First-principles data

compound, symmetry, case, theory, remark, result
hexagonal titanium, "P6_3/mmc, hexagonal", Sn substituting for Ti at the I2 intrinsic stacking fault on (0001), r²SCAN, not checked against measurements; this method probably overstates the magnetism, "ΔE_seg (site adjacent to the fault plane, nearest position, negative = segregation favored) -0.431 eV"
cubic iridium, "Fm-3m, cubic", Sb replacing Ir at the peak of the γ-surface path for a 1/6[11-2] displacement on (111), RPBE on r2SCAN geometries, not checked against measurements, "ΔE_seg (site adjacent to the fault plane, nearest position, negative = segregation favored) -0.370 eV"
Si-terminated IrSi(011) with one Ir atom 0.6 Å below the surface replaced by C, -, "carbon atom shifts off its nominal site on relaxing, crystal axes b < a < c", r2SCAN+rVV10 on rescaled rev-vdW-DF2 geometries, "the same calculation in rev-vdW-DF2 missed its lab check on pure metals; reference state: a whole plane shifted sideways, so it may depend on the slab's size", "seg. energy (ref. like site at depth 3.5 Å, negative favors this site) -0.21 eV"
AlN, P63mc, "Ge on N's site at the inversion domain boundary of the type IDB* on (10-10), charge -1", r²SCAN, not checked against measurements, "ΔE_seg (site adjacent to the fault plane, nearest position, negative = segregation favored) 0.010 eV; segregation energy at the lowest-energy site near the fault (negative = bound) -0.013 eV"
cubic copper, "Fm-3m, cubic", In_Cu at the (111) intrinsic stacking fault, RPBE on r2SCAN geometries, not checked against measurements, "ΔE_seg (site adjacent to the fault plane, nearest position, negative = segregation favored) -0.052 eV"
cubic aluminium antimonide, "F-43m, cubic", "S_Sb at the (111) intrinsic stacking fault, in the q = +1 charge state", PBEsol on rescaled r2SCAN geometries (VASP), not checked against measurements; uncertain by about 0.005 eV from the potential step across the fault, "dopant segregation energy at the site closest to the fault plane, taken from the side of the polar fault with the lower dopant energy, negative values meaning segregation is favored 0.002 eV"
cubic indium monophosphide, "F-43m, cubic", "Tl_In at the (110) APB, after shear displacement parallel to the boundary plane, starting from the ideal structure, defect charge q = 0", HSE06 on r2SCAN geometries, not checked against measurements, "ΔE_seg (site adjacent to the fault plane, nearest position, negative = segregation favored) -0.289 eV"
cubic aluminum monophosphide, "F-43m, cubic", "Bi_P at the (111) intrinsic stacking fault, in the q = 0 charge state", HSE06 on r2SCAN geometries (VASP), not checked against measurements, "ΔE_seg (site adjacent to the fault plane, nearest position, negative = segregation favored) -0.026 eV"
copper replacing one silicon atom in the topmost atomic plane of the cobalt/silicon-terminated (100) surface of CoSi, -, -, BEEF-vdW on rescaled rev-vdW-DF2 geometries, the same calculation in rev-vdW-DF2 missed its lab check on pure metals, "seg. energy (ref. like site at depth 4.4 Å, negative favors this site) -0.12 eV"
Si-terminated ZrSi2(021) with one Zr atom 4.3 Å below the surface replaced by Br, -, "axes c < a < b, Br relaxes off the site", BEEF-vdW on rescaled rev-vdW-DF2 geometries, "the same calculation in rev-vdW-DF2 missed its lab check on pure metals; metastable, as a structure with a displaced host atom lies lower; reference state: a host atom moved far off its site", "seg. energy (ref. like site at depth 4.6 Å, negative favors this site) 0.75 eV"
cubic zinc telluride, "F-43m, cubic", "I substituting for Te at the (111) coherent twin boundary, rotational twin, charge state +1", PBEsol on r2SCAN geometries, not checked against measurements, "dopant segregation energy at the site closest to the fault plane, taken from the side of the polar fault with the lower dopant energy, negative values meaning segregation is favored -0.012 eV"
Si-terminated NiSi2(111) with one Ni atom 0.7 Å below the surface replaced by Ti, -, -, BEEF-vdW on rescaled rev-vdW-DF2 geometries, "the same calculation in rev-vdW-DF2 missed its lab check on pure metals; reference state: a whole plane shifted sideways, so it may depend on the slab's size", "seg. energy (ref. like site at depth 3.8 Å, negative favors this site) -0.67 eV"
cubic Ag (elemental silver), No. 225, beryllium replacing silver at the intrinsic stacking fault on the (111) plane, RPBE on rescaled r2SCAN geometries (VASP), not checked against measurements, "ΔE_seg (site adjacent to the fault plane, nearest position, negative = segregation favored) -0.002 eV"
BN, F-43m, "Si on N's site at the intrinsic stacking fault on (111), charge -1", HSE06 on r2SCAN geometries, not checked against measurements, "dopant segregation energy at the site closest to the fault plane, taken from the side of the polar fault with the lower dopant energy, negative values meaning segregation is favored -0.176 eV"
cubic elemental tantalum, "Im-3m, cubic", "S substituting for Ta at the (112) coherent twin boundary, after a lateral shift from the ideal structure", RPBE on r2SCAN geometries, not checked against measurements; the reference site may not be converged; a lower structure may be missing, "ΔE_seg (site adjacent to the fault plane, nearest position, negative = segregation favored) -0.301 eV; segregation energy at the lowest-energy site near the fault (negative = bound) -0.344 eV"
cubic ruthenium monoaluminide, "Pm-3m, cubic", "Mg_Al at the (110) APB, R = 1/2[1-11], after in-plane sliding away from the ideal structure", r²SCAN, not checked against measurements, "ΔE_seg (site adjacent to the fault plane, nearest position, negative = segregation favored) -0.489 eV"